Calculated properties

## Si(100)-(2×1), with one OH and one H on each dimer, and every OH on the same side of the row, recoil ejection of Si(OH) from the surface, one run with Si(OH) recoiling as a unit at an initial 8.674 eV along the outward normal, bound to the surface by 3 Si–Si bonds, its Si starting 2.04 Å below the uppermost atom, 1.18 nm² supercell at 0 K
r2SCAN molecular dynamics results
net rise of the Si(OH) over the first 8.67 fs: 0.520 Å
net rise of the Si(OH) over the first 19.17 fs: 1.07 Å
net rise of the Si(OH) over the first 29.67 fs: 1.52 Å
net rise of the Si(OH) over the first 43.17 fs: 2.00 Å
net rise of the Si(OH) over the first 59.67 fs: 2.51 Å
net rise of the Si(OH) over the first 79.17 fs: 3.02 Å